Simulation summary

m-Hf₀.₅Zr₀.₅O₂ (001) slab in vacuum (P21/c, 6 cation layers), Hf and Zr in alternate planes, 2×1 cell, bare, doped with 1 Ge for Hf per 53 Å² cell, dopants in the outermost cation layer at the face with the lower vacuum level before doping / r2SCAN on r2SCAN+rVV10 geometries (remark: not checked against measurements; includes a lasting rearrangement of the host) / reaction energy for Ge doping that consumes rutile GeO₂ and yields monoclinic HfO₂ -0.447 eV per Ge / vacuum-level step of the doped film minus that of the undoped film (each as the originally higher-level face minus the other) -0.68 eV